{"formula": "Co3Ru3In2Al4", "sg": "P4/mmm, No. 123", "xc": "r2SCAN meta-GGA", "maximum on-site magnetic moment [Bohr magnetons]": 1.07, "Js [T]": 0.00, "magnitude of the spin polarization at the Fermi level [%]": 0.00, "energy of the lowest non-ferromagnetic order relative to the ferromagnetic state [meV per magnetic atom]": -71}